Simulation summary

| Crystal | Symmetry | System | Method | Remark | Result |
|---|---|---|---|---|---|
| the gas-phase reaction SePhCl → SeCl + Ph | - | - | ωB97M-V//PBE0-D3(BJ) | not checked against measurements | reaction enthalpy for bond cleavage at 298 K 302.9 kJ/mol; Gibbs free energy of reaction at 298 K and 1 bar 255 kJ/mol; Gibbs free energy of reaction at 500 K and 1 bar 222 kJ/mol; Gibbs free energy of reaction at 700 K and 1 bar 188 kJ/mol |
| CH2CHCHC_ads on platinum (111) | - | - | rev-vdW-DF2 | this method missed its lab check | ΔE_form (ref. CH4(g) and H2(g)) 3.42 eV |
| Zr2Cu | I4/mmm | r2SCAN structure | LAK + Boltzmann transport with a constant relaxation time | the same calculation in r2SCAN missed its lab check on Hall coefficients for a constant mean free path; the lattice has imaginary phonons at 295 K in one or more functionals; the mean Hall coefficient's sign depends on the scattering that is assumed | ordinary low-field Hall coefficient RH for B ∥ a at 295 K (negative for electrons) 1.94 ×10⁻¹⁰ m³/C; low-field ordinary Hall coeff. (295 K, B ∥ c, n-type negative) -0.947 ×10⁻¹⁰ m³/C; direction-averaged initial slope dρ_H/dB of the ordinary Hall resistivity at 295 K (negative if electron-like) 0.979 ×10⁻¹⁰ m³/C |
| CuAu-I ordered In0.5Ga0.5As | - | As-on-Ga antisite (As_Ga), In and Ga in alternate (001) planes (the real alloy is mostly random), charge +2, atom: Ga with 4 As at 2.46 to 2.56 Å, 4.2 Å from the defect | r²SCAN | - | net Bader charge on Ga in the ground state 0.68 e; shift in the QTAIM atomic charge of Ga from its value in the defect-free crystal 0.00 e |